Calculations on Ti-site Li in monoclinic ZrTiSe4 (space group P2/m) (1 out of 4) with DFT-r2SCAN (remark: doubtful: it includes the strain energy of another functional's geometry) yield a substitutional energy of 3.6 eV.
With DFT-PBEsol, we obtain for In substituting for Mo (site 3 of 3) in HfMoN2 (space group P312) (1 in 9) a substitutional energy of 3.4 eV.